Calculated properties

LAK on r2SCAN geometries predicts that a Zn atom (bonded to 4 O; 3.01 Å from the defect) at an O vacancy holding one H (charge +1; as H on metal; the missing O was bonded to 1 In and 2 Zn; nearest metals Zn at 1.8 Å, In at 2.2 Å, Zn at 2.3 Å, In at 2.8 Å and Ga at 3.1 Å) in a-InGaZnO4 model prepared by cooling at 270 K/ps (remark: such values missed their lab check; a learned potential made the glass; includes a lasting rearrangement of the glass) has a quadrupole coupling C_Q of ⁶⁷Zn of 23.3 MHz.
r2SCAN+rVV10 with PBEsol's Born charges and ε∞ predicts that Al-doped rutile TiO2 with 2 Al replacing Ti and 1 O vacancy per 8 formula units (lowest arrangement found, (110) film strained 50% of the way to the lattice of SnO2, space group P1, the ideal rutile cell's axes a ≤ b, single domain at 0 K and fixed strain) (remark: this method missed its lab check; functionals disagree on whether it's polar; the field probably drives it into or near another form; the cell is polar, so this may be a frozen ferroelectric's response; undoped rutile TiO2 comes out much too soft) has a permittivity between fields of ±1 MV/cm (normal to the film) of 118, a polarization induced by 1 MV/cm (normal to the film, in the stiffer sense) of 3.63 μC/cm² and an energy density stored at 1 MV/cm (normal to the film, in the stiffer sense) of 1.72 J/cm³.
r²SCAN gives the 11 non-hydroxyl O atoms (those within 4 Å of the defect) at interstitial H (charge -1; as a hydroxyl; nearest metals Zn at 2.4 Å, Ga at 2.5 Å, Zn at 2.5 Å, Zn at 2.5 Å and Ga at 3.0 Å) in amorphous Ga-Zn-O with Ga:Zn = 1:2 (remark: not checked against measurements; a learned potential made the glass; metals trap two of the electrons, and in HSE06 such forms are almost never as stable as charge +1; without the cell's charged background, about 0.2 eV higher per unit of positive charge) a mean initial-state O 1s binding-energy shift (relative to the same atoms without the defect) of -0.11 eV.
RPBE predicts that a regular Si-O bond near the interface of orthorhombic Hf0.5Zr0.5O2(100) on amorphous SiO2 (0.6 Å into the amorphous SiO2 from interface 1, total charge 0, reaction: among the atoms of Si-O + HF, a step that breaks Hf-O, Hf-O, Si-O, Si-F and O-H and forms Hf-O, Hf-O, Si-F, Si-O and O-H) (remark: one path at one site in one model; a more direct path may be much lower; may include a change elsewhere in the stack; more than one step, with one saddle converged; not checked against measurements) has a forward barrier of 1.86 eV and a reverse barrier of 0.17 eV.
r²SCAN predicts that a Ga atom (bonded to 5 O; 2.66 Å from the defect) at interstitial H (charge -1; as a hydroxyl; nearest metals Ga at 2.2 Å, Ga at 2.7 Å, Ga at 3.0 Å, Ga at 3.2 Å and Ga at 3.3 Å) in Ga2O3 with an amorphous structure (remark: such values missed their lab check; a learned potential made the glass; metals trap two of the electrons, and in HSE06 such forms are almost never as stable as charge +1; includes a lasting rearrangement of the glass) has a quadrupole coupling C_Q of ⁷¹Ga of 17.1 MHz and a field-gradient asymmetry η of 0.40.
HSE predicts that substitutional platinum on the silicon site in beta-trisilicon tetranitride (charge -3, spin 1/2, about C1 symmetry, nucleus: Si with 4 N at 1.66 to 1.77 Å, 3.26 Å from the atom with the most spin) (remark: the isotropic part lacks core polarization) has a principal ²⁹Si hyperfine value (smallest in size) of 3.66 MHz, a principal ²⁹Si hyperfine value (middle in size) of 7.67 MHz and a principal ²⁹Si hyperfine value (largest in size) of 8.48 MHz.
r2SCAN + spin-orbit coupling gives niobium hemicarbide [P-3m1] (after r2SCAN structural relaxation) (remark: the lattice has imaginary phonons at 295 K in one or more functionals) a ballistic conductance per area (across the (0001) plane) of 0.302 ×10¹⁵ S/m², a ballistic conductance per area (across the (10-10) plane) of 0.271 ×10¹⁵ S/m², a ballistic conductance per area (across the (11-20) plane) of 0.268 ×10¹⁵ S/m² and a ballistic conductance per area (across the (10-11) plane) of 0.287 ×10¹⁵ S/m².
HSE predicts that substitutional sodium on the gallium site in CuAu-ordered GaAlAs2 [P-4m2] (ordered alloy, chemical potentials referenced to the elemental phases) (remark: not checked against measurements) has a formation energy with Fermi level in mid gap of 2.19 eV, a most stable charge with Fermi level in mid gap of -2 e, a formation energy with Fermi level at valence band top (charge 0) of 3.01 eV, a formation energy with Fermi level at valence band top (charge -1) of 3.31 eV and a formation energy with Fermi level at valence band top (charge -2) of 4.03 eV.